First-principles data

| crystal | symmetry | case | functional | remark | result |
|---|---|---|---|---|---|
| Si–O bond cleavage in Si(OSiH3)2(OH)-OH (a cluster model of SiO2) by aqueous F⁻ in the presence of NH4⁺ | - | 3 extra explicit H2O, [preassociated etchant] = 1 M, associative mechanism | ωB97M-V/SMD//B3LYP-D4 | this method missed its lab check | Gibbs energy of the reactant complex relative to the separated reactants (25 °C) 10.8 kJ/mol; Gibbs energy of the first transition state relative to the separated reactants (Si-F forms, 25 °C) 35.8 kJ/mol; Gibbs energy of the first intermediate relative to the separated reactants (adduct, 25 °C) 21.2 kJ/mol; Gibbs energy of the second transition state relative to the separated reactants (2 H transfers, 25 °C) 61.0 kJ/mol; Gibbs energy of the second intermediate relative to the separated reactants (adduct, 25 °C) 52.0 kJ/mol; Gibbs energy of the third intermediate relative to the separated reactants (adduct, 25 °C) 55.0 kJ/mol |
| hydroxylated rutile SnO2(110) with terminal OH groups at 4.7 per nm² and bridging OH groups at 4.7 per nm² | - | C atom (in C3H9Si; bonded to 3 H and Si; one of 3 alike) of the adsorbed product of the step O-H* + SiMe3(NMe2) → O-SiMe3* + HNMe2, θ = 0.78 nm⁻² | r2SCAN ΔSCF on r2SCAN+rVV10 geometries | not checked against measurements; the product may have lower forms | initial-state part of the C 1s shift (relative to C bonded to 3 H and Si in gaseous SiMe3(NMe2)) 0.09 eV |
| niobium trialuminide (NbAl3) | I4/mmm, tetragonal | point defect B(i), p(B2H6) = p(H2) = 1 bar, assuming no compound formation | r2SCAN+rVV10 on rescaled r2SCAN geometries | not checked against measurements | log10 of the solubility in B atoms per host atom (100 °C) -16.0; log10 of the solubility in B atoms per host atom (400 °C) -6.8; log10 of the solubility in B atoms per host atom (800 °C) -2.4 |
| first intermediate in the aqueous cleavage of the Si-N bond of Si(NH2)2-NH in the ring Si(NH2)2NH(SiH2NH)3 (a cluster model of silicon nitride) by water (helped by H3PO4) | - | 3 further explicit waters, etchant at 1 mol/L, associative path; at this point: adduct | B3LYP-D4/C-PCM | - | Si-N distance (bond to the leaving group) 1.796 Å; Si-O distance (new bond) 1.811 Å; angle between the new bond and the bond to the leaving group 94 degrees |